Calculated properties

gaseous Ru(OMe)3, name: trimethoxoruthenium; ωB97M-V//ωB97X-D3(BJ); change in the cation's energy on relaxing from the neutral's geometry: -0.35 eV